crystal	symmetry	case	method	E<sub>vac</sub> − E<sub>CBM</sub> [eV]
LaOAt	-	S on the O site in a sheet, sublattice concentration 1/8	PBEsol	3.0
PbIn<sub>2</sub>F<sub>4</sub>	No. 139	2D slab, 4-layer	HSE06	3.4